Calculated properties

At the PBEsol level, CdTi (P4/nmm) (under biaxial strain of +3% in the (001) plane) shows a (001) out-of-plane strain of -3.500 %.
According to PBEsol, LiBSiO4 (I-4) (+1.6% biaxial strain in the (001) plane) has a (001) out-of-plane strain of -1.360 %.
According to PBEsol, Al$_2$AsSb (P-4m2) (under biaxial strain of -0.75% in the (001) plane) has a (001) out-of-plane strain of 0.744 %.
According to PBEsol, zinc-blende ZnS (F-43m) (+3% biaxial strain in the (001) plane) (remark: doubtful) has a (001) out-of-plane strain of -3.777 %.
At the PBEsol level, Cd$_2$SSe (P-4m2) (under biaxial strain of -2.4% in the (001) plane) shows a (001) out-of-plane strain of 3.429 %.
According to PBEsol, titanium diantimonide (TiSb$_2$) (I4/mcm) (under biaxial strain of +1% in the (001) plane) has a (001) out-of-plane strain of -0.821 %.
At the PBEsol level, γ-lithium metaborate (under biaxial strain of +1.5% in the (001) plane) shows a (001) out-of-plane strain of -1.668 %.
According to PBEsol, yttrium nickel borocarbide (YNi$_2$B$_2$C) (I4/mmm) (under biaxial strain of -1% in the (001) plane) has a (001) out-of-plane strain of 1.039 %.
According to PBEsol, platinum(II) sulfide (PtS) (P4$_2$/mmc) (under biaxial strain of -1% in the (001) plane) has a (001) out-of-plane strain of 0.868 %.
According to PBEsol, Ti2Cd (I4/mmm) (-0.8% biaxial strain in the (001) plane) has a (001) out-of-plane strain of 0.764 %.
According to PBEsol, rutile GeO2 (P42/mnm) (-1.5% biaxial strain in the (001) plane) has a (001) out-of-plane strain of 0.995 %.
At the PBEsol level, CuAu-ordered GaInP$_2$ (P-4m2) (under biaxial strain of -2% in the (001) plane) shows a (001) out-of-plane strain of 1.966 %.
At the PBEsol level, layered perovskite strontium orthotitanate (under biaxial strain of -1% in the (001) plane) shows a (001) out-of-plane strain of 0.682 %.
At the PBEsol level, AlGa$_2$BN$_4$ (P-42m) (under biaxial strain of +1.5% in the (001) plane) shows a (001) out-of-plane strain of -1.540 %.
At the PBEsol level, GaB2N2P (I-4m2) (+3.6% biaxial strain in the (001) plane) shows a (001) out-of-plane strain of -2.388 %.
According to PBEsol, InAl2P2As (I-4m2) (+1.5% biaxial strain in the (001) plane) has a (001) out-of-plane strain of -1.626 %.
At the PBEsol level, MgNaAs (P4/nmm) (under biaxial strain of -1% in the (001) plane) shows a (001) out-of-plane strain of 0.593 %.
At the PBEsol level, D022-TiGa3 (I4/mmm) (+1% biaxial strain in the (001) plane) shows a (001) out-of-plane strain of -0.513 %.
At the PBEsol level, ZnMgO$_2$ (P4/mmm) (under biaxial strain of +1.2% in the (001) plane) shows a (001) out-of-plane strain of -1.014 %.
At the r²SCAN level, HfSiC$_2$ (P-4m2) (under biaxial strain of +1.5% in the (001) plane) shows a (001) out-of-plane strain of -1.343 %.
At the PBEsol level, AlBN$_2$ (P-4m2) (under biaxial strain of +4.5% in the (001) plane) shows a (001) out-of-plane strain of -3.259 %.
According to PBEsol, rutile tin dioxide (under biaxial strain of -2.4% in the (001) plane) has a (001) out-of-plane strain of 1.883 %.
According to PBEsol, GaBAs2 (P-4m2) (+1% biaxial strain in the (001) plane) has a (001) out-of-plane strain of -0.698 %.
According to PBEsol, B$_2$AsSb (P-4m2) (under biaxial strain of +3.6% in the (001) plane) has a (001) out-of-plane strain of -2.113 %.